r2SCAN+U predicts that Na2NiMnO4 (P2/m) has a Bader partial charge averaged over Na sites of 0.86 e, a Bader partial charge averaged over Ni sites of 1.28 e, a Bader partial charge averaged over Mn sites of 1.97 e and a Bader partial charge averaged over O sites of -1.24 e.
r2SCAN+rVV10 predicts that RbCeGeS4 (P21/m) has a Bader partial charge averaged over Rb sites of 0.84 e, a Bader partial charge averaged over Ce sites of 1.92 e, a Bader partial charge averaged over Ge sites of 1.39 e and a Bader partial charge averaged over S sites of -1.04 e.
r2SCAN+rVV10 gives PdAu2F6 (P-1) a Bader partial charge averaged over Pd sites of 1.24 e, a Bader partial charge averaged over Au sites of 1.12 e and a Bader partial charge averaged over F sites of -0.58 e.
r2SCAN predicts that Mg2TaNi3Sb3 (Cc) has a Bader partial charge averaged over Mg sites of 1.62 e, a Bader partial charge averaged over Ta sites of 1.30 e, a Bader partial charge averaged over Ni sites of -0.89 e and a Bader partial charge averaged over Sb sites of -0.62 e.